{"formula": "Sb_S in free-standing monolayer GaS", "xc": "r2SCAN+rVV10", "remark": "such values missed their lab check", "(+1/0) CTL above the VBM [eV]": -0.09, "(+1/0) CTL below the CBM [eV]": 2.90, "(+1/0) transition level referenced to vacuum [eV]": -6.59, "(0/-1) CTL above the VBM [eV]": 1.00, "(0/-1) CTL below the CBM [eV]": 1.81, "(0/-1) transition level referenced to vacuum [eV]": -5.50}
{"formula": "InAlP2", "sg": "P-4m2", "case": "vanadium (V, which isn't a vacancy) on In's site", "xc": "r2SCAN with HSE06 band edges", "remark": "less sure for a partly filled d or f shell; this method missed its lab check", "(+1/0) CTL above the VBM [eV]": 0.31, "(+1/0) CTL below the CBM [eV]": 1.96, "(0/-1) CTL above the VBM [eV]": 1.79, "(0/-1) CTL below the CBM [eV]": 0.48}
{"formula": "zinc-blende indium monophosphide", "case": "Ag atom occupying an In lattice site (AgIn), net spin moment: 2 μB for charge 0, 1 μB for charge -1", "xc": "DFT-r2SCAN", "remark": "this method missed its lab check", "(0/-1) CTL above the VBM [eV]": 0.25, "(0/-1) CTL below the CBM [eV]": 0.78}
{"formula": "A-lanthanum sesquioxide", "case": "interstitial Ta atom (Ta_{i})", "xc": "r2SCAN with HSE06 band edges", "remark": "a lower state may be missing; spin-orbit coupling matters here, and is left out; less sure for a partly filled d or f shell; r2SCAN misplaces the host's 4f levels; the host's gap may be too narrow", "(+1/0) CTL above the VBM [eV]": 4.15, "(+1/0) CTL below the CBM [eV]": 1.14, "(0/-1) CTL above the VBM [eV]": 4.59, "(0/-1) CTL below the CBM [eV]": 0.70}